Calculated properties

formula  space group  case  method  remark  valence band maximum below the vacuum level [eV]
rhombohedral AsGaInSb  R3m, #160  (11-20) surface plane, 8.8 Å film  PW91  -  4.8
AlN3Sc2  -  (10-10) surface slab, about 8 Å thick ({211} on the underlying cubic axes), with Ga for the outermost Sc  DFT (PBEsol)  -  5.2
trigonal Ge2SeSnTe2  P3m1, #156  (11-20) surface plane, 8.5 Å film  DFT (PBEsol)  -  4.8
trigonal In2SSe  P-3m1, #164  two-dimensional (2D) nanosheet, 3 layers  vdW-DF-cx  doubtful  6.0
rhombohedral GaInSSe  R3m, #160  two-dimensional (2D) nanosheet, 4 layers  PBE+D3  doubtful  4.4
trigonal As2Ga2InSb  P3m1, #156  (11-20) surface plane, 8.6 Å film  r2SCAN meta-GGA  -  5.1
trigonal AlAsGaSb  P3m1, #156  (11-20) surface plane, 6.3 Å film  DFT (PBE)  -  5.1
1T-SSeSn  -  two-dimensional (2D) nanosheet, 2 layers  HSE06@PBE  doubtful  6.8
trigonal HgS2Zn  P3m1, #156  (11-20) surface plane, 5.9 Å film  HSE06@PBE  -  6.7
diamond cubic Si  Fd-3m  (001) surface, 5.4 Å film, hydrogen-capped  DFT (PBE)  -  5.4
Ga2SSe  -  two-dimensional (2D) nanosheet  DFT (PBE)  doubtful  5.9
monoclinic As2Br2ScV  Pm, #6  two-dimensional (2D) nanosheet, 2 layers  DFT-LDA  doubtful  5.2